First-principles data

Compound  Symmetry  System  Theory  Remark  Result  expt.
Ag1 Cs2 Pd2  R-3m, #166  -  r²SCAN+rVV10  -  enthalpy of formation -0.02 eV/atom  -
Cd5 O1 S4  I-4, #82  -  HSE06+D3  -  net magnetic moment μ 0.00 μB per atom  -
C4 Zr5(0001) surface  R-3m, #166  -  r2SCAN  -  E_ads(H) from r2SCAN -1.25 eV  -
Cu1 In3 P2 Te2  P-4m2, #115  -  r²SCAN+rVV10  -  shear modulus μ 27 GPa; tensile modulus 70 GPa  -
Mg2 O3 Zn1  Cmcm, #63  -  HSE06  -  enthalpy of formation -2.33 eV/atom  -
Pd1 Y1(221) surface  Pm-3m, #221  -  r2SCAN  -  electron work function 3.12 eV  -
Si2Te  Pmmn  -  optB86b-vdW  -  mass density 4.10 g/cc; E_hull (compound itself excluded from the hull) 102 meV/atom; N(E_F) 0.14 per eV per atom  -
Ag1 Li1 Pd2  I4/mmm, #139  neutral Pd vacancy  r²SCAN with the RPA's correction  -  Pd vacancy formation energy with RPA correction 1.35 eV  -
O2 Ru1(100) surface  P42/mnm, #136  -  r2SCAN  -  γ_surf 1.73 J m⁻²  -
Ni6 O7(104) surface  P-1, #2  -  r2SCAN  -  E_ads(O) from r2SCAN 3.11 eV  -
K2Pt2Sn  Immm  -  r²SCAN+rVV10  -  mass density 7.46 g/cc; E_hull (compound itself excluded from the hull) 49 meV/atom; cohesive energy per atom 3.83 eV/atom; N(E_F) 0.49 per eV per atom  -
S1 Zr2(010) surface  Pnnm, #58  -  the study of adsorption in HSE06 (starting from r²SCAN's structures)  -  HSE06 ΔE_ads(H) -1.35 eV  -
K3Ta3O6(BO3)2  P-62m  -  HSE06  -  calculated minimum direct band gap 4.39 eV; mass density 5.55 g/cc; E_hull (compound itself excluded from the hull) -19 meV/atom  band gap 4.0 eV (powder, polymerisable complex gel synthesis), density 5.61 g/cm³ (single crystal, measured density)
ordered Hg0.5Zn0.5S(11-20) surface  R3m, #160  -  r2SCAN  on (11−20), next to Hg and S  dissociation barrier of adsorbed H2 (r2SCAN) 1.01 eV; r2SCAN H2(g) dissociative chemisorption barrier 0.955 eV; r2SCAN dissociative adsorption energy of H2 (adjacent fragments) 0.14 eV; transition-state (TS) energy for H2 splitting at the r2SCAN level 0.95 eV  -
Al1 N1 Zr3(130) surface  Cmcm, #63  -  r2SCAN  on (130), next to Al and Zr  r2SCAN dissociative adsorption energy of H2 (adjacent fragments) -1.80 eV  -
arsenopyrite-type FeAsSe  -  -  HSE06  -  calculated VBM–CBM gap 1.72 eV  band gap 0.6 eV (arsenopyrite type, ceramic, thermal gap, from resistivity at 600-900 K, resistivity vs temperature)
S7 Sc5(001) surface  C2/m, #12  -  r²SCAN+rVV10  -  γ_surf 0.71 J m⁻²  -
C3 Sc4  I-43d, #220  -  the study of doping limits (r²SCAN+rVV10, against HSE06's band edges)  -  n-type doping limit below the conduction band minimum -0.33 eV; p-type dopability limit above the valence band edge -0.50 eV  -
Ca2ZrO4  Pbam  -  HSE06  -  calculated minimum direct band gap 5.51 eV; mass density 4.22 g/cc; E_hull (compound itself excluded from the hull) -8 meV/atom  -
Al1 S6 Y3  Cmc21, #36  -  r²SCAN+rVV10  -  shear modulus μ 34 GPa; tensile modulus 87 GPa  -
N6 W5  P63/mcm, #193  neutral N vacancy, N-rich  r2SCAN  -  formation energy E_f 3.09 eV  -
Ca4 S1 Sb2  I-42d, #122  -  r²SCAN+rVV10  -  enthalpy of formation -1.51 eV/atom  -
Co3 Ga1 Mn2  Cmmm, #65  -  r2SCAN  -  root mean square Fermi velocity 3.15 10⁵ m/s; plasma energy along the a direction 4.02 eV; ω_p,b 2.67 eV; Drude plasma frequency for E ∥ c 3.80 eV  -
θ-Fe4Al13(001) surface  -  -  r2SCAN  on the first side of (001), next to Al  r2SCAN dissociative adsorption energy of CO2 (adjacent fragments) -1.99 eV  -
ordered ZnTe0.8Se0.2  P3m1, #156  Li in an interstitial position  r²SCAN+rVV10  -  volume occupied by a single inserted Li atom 14.8 Å3; Δμ_tot of the cell upon incorporation of a single Li atom 0.00 μ_B  -
Ba1 In2 S2 Te2  Cccm, #66  -  QSGW with the vertex  -  bandgap E_g (QSGW + vertex) 3.22 eV; smallest direct gap in vertex-corrected quasiparticle self-consistent GW 3.41 eV  -
Ga2 Pd3 Y1  P63/mmc, #194  -  r2SCAN  -  mass density 8.86 g/cc; E_hull (compound itself excluded from the hull) -8 meV/atom; cohesive energy per atom 4.54 eV/atom; N(E_F) 0.39 per eV per atom  -
Ag2ZnSiTe4  I-4  interstitial H  the study of a defect in DD-RSH-CAM (with r²SCAN+rVV10's lattice and size correction)  -  defect acceptor level above the VBM (DD-RSH-CAM) 0.77 eV; deepest defect level from the nearest band edge (DD-RSH-CAM) 0.77 eV; DD-RSH-CAM donor level of H_i below the conduction band minimum 1.18 eV; E_f(H_i⁺) at the VBM (DD-RSH-CAM, relative to H2 gas) 1.15 eV  -
Mg2 O3 V1  P-3m1, #164  -  r²SCAN+U  -  magnetization allowing for noncollinear spins 0.00 T; energy of the FM state above the lowest magnetic order (collinear or noncollinear) 282 meV per magnetic atom  -
Ca1 Ga1 Zn2(102) surface  Amm2, #38  -  r2SCAN  -  γ_surf 0.98 J m⁻²  -
Ga3 Ti4 V1  I4/mmm, #139  -  r2SCAN  -  net magnetic moment μ 0.00 μB per atom  -
Mg1 O3 Sn2  R-3, #148  -  a fit to the RPA's screening (on r²SCAN's bands)  -  range-separation parameter 1.16 Å⁻¹  -